Calculations on a (100)-oriented surface of alpha-LiSiNO (5.2 Å thick film) with WC (remark: doubtful: it includes the strain energy of another functional's geometry) yield a surface energy of 1.65 J/m2.
Calculations on a (100)-oriented surface of Sn<sub>3</sub>Si<sub>2</sub>CGe<sub>4</sub> (Imm2) (6.0 Å thick film) with DFT (PBEsol) yield a surface energy of 0.85 J/m2.
With DFT (PBE), we obtain for the (11-20) surface of PtTe (R-3m) (5.9 Å film) a surface energy of 0.88 J/m2.
With PET-OMat-S+D3(BJ) (machine-learned potential), we obtain for a (10-10)-oriented surface of Mg<sub>2</sub>SnZn<sub>3</sub>S<sub>3</sub>Se<sub>3</sub> (P31m) (6.0 Å thick film) a surface energy of 0.49 J/m2.
Calculations on the (001) surface of RhSn (P213) (5.1 Å film) with DFT (PBEsol) yield a surface energy of 1.17 J/m2.
With PET-OMat-S (machine-learned potential), we obtain for a (11-20)-oriented surface of ordered Mg<sub>0.5</sub>Zn<sub>0.5</sub>Te (R3m) (8.8 Å thick film) a surface energy of 0.25 J/m2.
With SevenNet-l3i5 (machine-learned potential), we obtain for a (11-20)-oriented surface of IrCo (R-3m) (5.3 Å thick film) (remark: not the ground state) a surface energy of 3.48 J/m2.
Calculations on a (0001)-oriented surface of dhcp copper (4.1 Å thick film) with DFT (PBEsol) yield a surface energy of 1.58 J/m2. In the lab, Cu (Fm-3m) shows a mean surface energy of 1.72 J/m² (at melting point).